Re3Mn3In2C2 [P4mm], (110) plane strained biaxially by +1%; PBEsol (remark: not the ground state); magnetization M 0.70 μB/atom
WTiV2S8 [C2/m]; r2SCAN+rVV10; magnetization M 0.27 μB/atom
K2CoMnF7 [Imma]; r2SCAN; magnetization M 0.09 μB/atom
CuPdNiSn [F-43m], in the unit cell of CuPdNiGa; PBE; magnetization M 0.00 μB/atom